4H-silicon carbide, P–Mg defect pair (P_Si–Mg_Si), 4H polytype, charge +1, spin 1, on the quasi-cubic site of Si and the quasi-cubic site of Si, about C1 symmetry, nucleus: C with 3 Si at 1.85 to 1.87 Å and 1 Mg at 2.15 Å, with the most spin
functional: HSE06
principal ¹³C hyperfine value (smallest in size): -2.40 MHz
principal ¹³C hyperfine value (middle in size): -3.52 MHz
principal ¹³C hyperfine value (largest in size): 71.1 MHz
core-polarization part of the isotropic ¹³C hyperfine coupling: -28.9 MHz